{"compound": "Ru3Ir2Co", "space_group": "P-3m1, #164", "method": "PBEsol", "N(E) within ~0.2 eV of E_F [states/eV per atom]": 1.058, "spin polarization ratio near the Fermi energy [%]": -7.45, "maximum spin magnetic moment on a single atom [μ_B]": 1.279}
{"compound": "HfNbSeSTe2", "space_group": "P1, #1", "method": "rVV10", "formation energy [eV per atom]": -0.86}